First-principles data

| crystal | symmetry | case | method | remark | result |
|---|---|---|---|---|---|
| gaseous AlH(OH2) | - | name: aquahydridoaluminium | binary-encounter-Bethe (BEB) theory on Hartree-Fock orbitals with an ωB97M-V threshold | this method missed its lab check; a structure keeps a stray imaginary mode | total electron-impact ionization cross section at the peak 7.38 Å² |
| cubic BN | F$\bar{4}$3m | Ni at the B position, charge 0, spin 3/2, about Td symmetry, nucleus: Ni with 4 N at 1.79 Å, part of the defect and with the most spin | PBEsol on HSE06 geometries | transition-metal guests' couplings missed their lab check; the orbital term is left out, and may be large | ⁶¹Ni anisotropic hyperfine interaction constant b (A$_{∥}$ = a + 2b) 0.00 MHz |
| pristine Ir(111) | - | ordered monolayer of the alkyne C8H6 (R-C≡CH → RCC* + ½ H2, R = phenyl), 3.93 molecules per nm², 2 per cell | rev-vdW-DF2 | this kind of calculation missed its lab check; such tilts were far too large | mean tilt angle θ of the tails relative to the surface normal 20.5 deg |
| hexagonal MoP | P$\bar{6}$m2 | C bound to the Mo vacancy | RPBE on rescaled r2SCAN geometries | not checked against measurements | log₁₀ c$_{v}$ for 50% C trapping at 100 °C (c$_{v}$ in vacancies per host atom) -21.5; log₁₀ c$_{v}$ for 50% C trapping at 400 °C (c$_{v}$ in vacancies per host atom) -12.0; log₁₀ c$_{v}$ for 50% C trapping at 800 °C (c$_{v}$ in vacancies per host atom) -7.6 |
| cassiterite (SnO$_{2}$) | - | N at the O position complexed with N at the O position, charge 0, spin 1, about C2h symmetry, nucleus: Sn with 6 O at 2.04 to 2.07 Å, 4.71 Å from the atom with the most spin, mean of 2 alike | HSE06 | - | Voronoi atomic spin population ρ -0.001 electrons; spin-up minus spin-down s occupation in the atom's PAW sphere -0.001 electrons |
| a-InGaZnO$_{4}$ obtained at a quenching rate of 3 K ps⁻¹ | - | O atom (neighbours Ga at 1.79 Å (which has 3 O), In at 2.08 Å (5 O), In at 2.13 Å (6 O); 3.31 Å from the defect) at an O vacancy holding one H (charge 0; as H on metal; the missing O was bonded to 1 In, 1 Ga and 2 Zn; nearest metals Ga at 2.0 Å, In at 2.1 Å, Zn at 2.1 Å, Ga at 2.9 Å and Zn at 3.3 Å) | HSE06 on r2SCAN geometries | a learned potential made the glass; this form is never the stable one in HSE06 | s-like net spin within the atom's PAW radius 0.004 electrons; p-orbital spin population in the atom's PAW sphere 0.047 electrons |
| perovskite-phase SrTiO$_{3}$ with Ba occupying 6 of the Sr sites and Hf occupying 6 of the Ti sites in 8 formula units | - | one quasi-random cell, stress-free, space group Cm | HSE06 on r2SCAN+rVV10 geometries | not checked against measurements | calculated band gap 4.5 eV |
| a-InGaO (In:Ga = 1:5) | - | O atom (bonded to 1 In and 2 Ga; 3.24 Å from the defect) at an O vacancy holding two H (charge 0; as two H on metals; the missing O was bonded to 1 In and 2 Ga; nearest metals Ga at 2.0 Å, In at 2.0 Å, Ga at 2.4 Å, Ga at 3.0 Å and Ga at 3.2 Å) | r²SCAN | not checked against measurements; a learned potential made the glass; with the core hole its sign may differ | initial-state oxygen 1s core-electron binding energy minus its mean value in the film without defects 0.21 eV; initial-state O 1s core-level binding energy shift relative to the same atom in the defect-free structure 0.01 eV |
| a-GaZnO (Ga:Zn = 1:5) | - | O atom (neighbours Zn at 1.95 Å (which has 4 O), Zn at 1.97 Å (4 O), Zn at 2.00 Å (4 O), Zn at 2.14 Å (4 O)), defect-free, quenched sample 5, 1 eV broadening, energy scale calibrated to ZnO's measured peak | r2SCAN with half a core hole | not checked against measurements; a learned potential made the glass | O K-edge XAS peak cross-section (1st of 4 peaks) 0.99 Mb; absolute height of the 2nd of 4 peaks in the oxygen K-edge absorption spectrum 1.05 Mb; O K-edge XANES peak cross-section (peak 3 of 4) 0.73 Mb; absolute height of the 4th of 4 oxygen K-edge XAS peaks 0.74 Mb |
| anatase TiO2 with 2 Al for Ti and 1 O vacancy in 8 formula units | - | lowest arrangement found, (001) film at +2% biaxial strain, space group P-1, the ideal anatase cell's axes a ≤ b | LDA | the same calculation in r2SCAN+rVV10 missed its lab check; the anatase cell may be better seen as another phase, as it has trigonal-prismatic sites; r2SCAN+rVV10 missed a lab check of how strain shifts anatase's soft mode | a-axis soft-mode contribution normalized to the a-axis ionic dielectric constant 0.11 |
| initially bare NbN(100), after adsorbing 10.3 H per nm² | - | removal of one surface atom as NH3(g), 0.78 nm² cell | r2SCAN+rVV10 | not checked against measurements; a rebuilt layer, which a real surface needn't reach; an upper bound | removal energy at the easiest site found, with any ligands taken from the surface 1.79 eV |
| interstitial hydrogen at the coincidence interface of NiAl(110) and wurtzite AlN(000$\bar{1}$) with N termination | - | one solute atom per 0.93 nm², matched at 8:11 surface cells, rotated by 12.4°, AlN strained by 3.7% and -2.7% | GGA-PBEsol | the same calculation in r2SCAN missed its lab check; an idealized interface, with no sites tried inside the AlN; the conductor would break within itself first | Rice-Wang change in work of separation per solute atom, solute on the NiAl fracture surface (negative if embrittling) -0.34 eV |
| a-InGaO (In:Ga = 1:2) | - | O atom (neighbours Ga at 1.83 Å (which has 4 O), In at 2.12 Å (5 O), In at 2.26 Å (6 O)), defect-free, quenched sample 5, 1 eV broadening, energy scale calibrated to ZnO's measured peak | LAK with a full core hole on r2SCAN geometries | not checked against measurements; a learned potential made the glass | oxygen K-shell absorption cross-section σ at the spectrum's only peak 1.24 Mb |
| gaseous Fe(CO)3(py) | - | name: tricarbonyl(pyridine)iron | binary-encounter-Bethe (BEB) theory on G0W0 levels//ωB97X-D3(BJ) | not checked against measurements | total electron-impact ionization cross section at 8 eV 0.314 Å²; total electron-impact ionization cross section at 10 eV 1.05 Å²; total electron-impact ionization cross section at 12 eV 1.92 Å²; total electron-impact ionization cross section at 15 eV 3.78 Å²; total electron-impact ionization cross section at 20 eV 8.83 Å²; total electron-impact ionization cross section at 30 eV 16.9 Å² |
| bilayer of a-SiO$_{2}$ on top of a-InGaZnO$_{4}$ | - | Si atom (bonded to 4 O at 1.58 to 1.68 Å; 3.3 Å from the defect's centre; 0.3 Å into the amorphous SiO2 from the interface) at an O vacancy (charge +2; 3.2 Å into the amorphous SiO2 from the interface) in a stack | r2SCAN ΔSCF on HSE06 geometries | atoms' shifts narrowly missed their lab check; one small model of the interface; includes a wider rearrangement of the stack; atoms move off their sites; the frozen core made Si's shifts 12% too large in test molecules | Si 2p binding energy shift relative to the average inside the defect-free amorphous SiO$_{2}$ 0.00 eV |
| MgO(100) with each replaced O exchanged for 2 F, 5.7 per nm², starting from the bare surface | - | recoil ejection of Mg from the surface, kick along the outward normal to the Mg atom, which has 1 Mg-O and 4 Mg-F bonds to the surface and lies 0.16 Å below the highest atom, 1.41 nm² cell at 0 K, one trajectory after a recoil of 13.44 eV | r2SCAN molecular dynamics | - | height of the Mg atom above its initial position at 5.29 fs 0.54 Å; height of the Mg atom above its initial position at 10.91 fs 1.07 Å; height of the Mg atom above its initial position at 16.14 fs 1.52 Å; height of the Mg atom above its initial position at 23.41 fs 2.05 Å; height of the Mg atom above its initial position at 32.16 fs 2.58 Å; height of the Mg atom above its initial position at 40.87 fs 3.02 Å |
| RuCp2 adsorbed on bare amorphous HfO2 | - | coverage 0.84 per nm², intact | r2SCAN+rVV10 | not checked against measurements; one small patch, and a learned potential made the glass | adsorption energy E$_{ads}$ (negative = exothermic) -1.18 eV |
| orthorhombic RhSi | Pnma | Ca diffusing by the vacancy mechanism, on Si's site, paired with a vacancy of Si, axes b < a < c | r²SCAN | - | QTAIM charge of Ca in the ground-state configuration 1.33 e; μ(Ca) in the lowest-energy state 0 μ_B; relaxation volume in the lowest-energy state 5.1 Å³; shortest Ca-Rh distance in the lowest-energy state 2.63 Å; shortest Ca-Si distance in the lowest-energy state 3.09 Å |
| gaseous SF4Cl | - | name: chlorotetrafluorosulfur | G0W0@ωB97X-D3(BJ)//ωB97X-D3(BJ) | not checked against measurements | electron binding energy of occupied level 1, numbered downward from the highest with degenerate levels taken together 11.0 eV; electron binding energy of occupied level 2, numbered downward from the highest with degenerate levels taken together 12.5 eV; electron binding energy of occupied level 3, numbered downward from the highest with degenerate levels taken together 12.9 eV; electron binding energy of occupied level 4, numbered downward from the highest with degenerate levels taken together 14.3 eV; electron binding energy of occupied level 5, numbered downward from the highest with degenerate levels taken together 15.1 eV; electron binding energy of occupied level 6, numbered downward from the highest with degenerate levels taken together 15.8 eV |
| pristine Al(111) | - | ordered monolayer of the amine C18H39N (R-NH2 → RNH2*, R = octadecyl), 4.15 molecules per nm², 2 per cell | rev-vdW-DF2 | this kind of calculation missed its lab check; such tilts were far too large | mean tilt angle θ of the tails relative to the surface normal 43.5 deg |
| gas-phase dissociation ZrPh(OMe)3⁻ → Zr(OMe)3 + Ph⁻ | - | - | ωB97M-V//ωB97X-D3(BJ) | not checked against measurements; the ion is at best metastable | E$_{diss}$ at 0 K 2.27 eV |
| c-Si | - | Pt on a lattice site complexed with Sb on a lattice site, net spin 1 μB at charge 0 and 0 μB at charge -1 | DD-r2SCAN | the spin is unsure; the carrier changes its orbital on the way; from an extrapolated curve; such barriers missed their lab check, and real ones can be far lower | classical electron-capture energy barrier from the crossing of the configuration-coordinate curves, initial charge 0 0.02 eV; classical activation energy for hole capture at charge -1, from the CC diagram 1.19 eV |
| Ge(001)-(2×1):Cl | - | reaction AsH3(g) + Cl* → AsH2* + HCl(g) (exchange with a surface group; the two bonds swap partners) at a surface Ge atom, 2.56 nm² cell | RPBE//r2SCAN+rVV10 | not checked against measurements; a higher saddle may lie on the way; the saddle covers only a later part of the step; the saddle covers only part of the step | reverse reaction barrier relative to the adsorbed product state 0.68 eV |
| 4H-SiC | P6$_{3}$mc | Cl at the C position complexed with vanadium at the Si position, 4H polytype, charge +1, spin 3/2, on the quasi-cubic site of C and the quasi-cubic site of Si, about Cs symmetry, nucleus: Si with 4 C at 1.88 to 1.90 Å, 5.62 Å from the atom with the most spin | r2SCAN on HSE06 geometries | - | Voronoi atomic spin population ρ 0.020 electrons |
| bilayer of ZrSSe (Se-Zr-S from the bottom) on GaSe with its upper layer shifted 5/12 of the cell's long diagonal from AbbA AcB stacking | - | sites lettered from the bottom, anions in capitals, strained to a common lattice, AbbA BaC is at 1/3 | r2SCAN+rVV10 | not checked against measurements | relative energy ΔE referenced to AbbA BaC stacking 5.43 meV per unit cell; interlayer separation measured between the facing planes of atoms 3.315 Å; electrostatic potential step Δφ across the slab (vacuum above minus below) 19.3 mV |
| an extra Ir atom in amorphous La2O3 | - | mean over cells' lowest sites | HSE06 on r2SCAN geometries | not checked against measurements; a learned potential made the glass; charge or spin leaves the guest in some cells | (+/0) donor level above the valence band 3.25 eV |
| gas-phase insertion pathway from SiH(CH$_{3}$)$_{3}$ + GeH$_{2}$ to CH$_{3}$Si(CH$_{3}$)$_{2}$GeH$_{3}$ | - | - | r2SCAN-D4//ωB97X-D3(BJ) | - | ΔH of reaction at 298 K -191.8 kJ/mol |
| amorphous In2O3 | - | In atom (bonded to 6 O; 3.56 Å from the defect) at an O vacancy (charge +2; the missing O was bonded to 3 In; nearest metals In at 2.0 Å, In at 2.1 Å, In at 2.2 Å, In at 3.4 Å and In at 3.6 Å) | r²SCAN | not checked against measurements; a learned potential made the glass; without the cell's charged background, about 0.2 eV higher per unit of positive charge; with the core hole its sign may differ | initial-state indium 1s core-electron binding energy minus its mean value in the film without defects -0.31 eV; initial-state In 1s core-level binding energy shift relative to the same atom in the defect-free structure -0.12 eV |
| beta-Ga$_{2}$O$_{3}$ | C2/m | Mg at the Ga position complexed with a Ga vacancy defect, on the Ga site with 4 O neighbours at a mean 1.84 Å and the Ga site with 6 O neighbours at a mean 2.00 Å, net spin 1 μB at charge +1 and 2 μB at charge 0, in a metastable form at charge +1 and 0 | DD-r2SCAN | the same atoms are lower as another defect; may be a broken-symmetry spin state; one charge is never the lowest (negative U); the pair isn't bound at some charges; the host also self-traps holes; from an extrapolated curve; such barriers missed their lab check, and real ones can be far lower | classical activation energy for hole capture at charge 0, from the CC diagram 0.08 eV |
| bare GaN(10-10) | - | ordered monolayer of the amine C18H39N (R-NH2 → RNH2*, R = octadecyl), 4.06 molecules per nm², 2 per cell | rev-vdW-DF2 | not checked against measurements; protons moved, so the layer isn't quite the equation's product | average reaction energy per adsorbate (uncoated surface and gas as reference, negative = favourable) -3.31 eV; reaction energy per unit area relative to the uncoated surface and gas-phase molecules (negative = favorable) -13.4 eV/nm² |
| MoCl$_{5}$ on the hydroxylated (0001) surface of hexagonal La$_{2}$O$_{3}$ carrying 10.0 OH groups per nm² | - | coverage 0.83 per nm², intact | HSE06-D3//r2SCAN+rVV10 | not checked against measurements; one of several forms of this termination; the surface is metastable, as it has a lower form; a bond of the surface opens | adsorption energy E$_{ads}$ (negative = exothermic) -4.86 eV |
| vacant Ga site near the interface of pseudomorphic Al$_{0.25}$Ga$_{0.75}$N on GaN(0001) | - | 1.6 Å into the Al0.25Ga0.75N from interface 1, the Ga face, (0001), of GaN against Al0.25Ga0.75N, at a site bonded to 4 N | HSE06 | one site in one model; the defect moves or rebonds away from this site | integrated spin density in charge state +3 0.00 μ_B; minimum N–N distance across the vacancy (q = +3) 1.26 Å |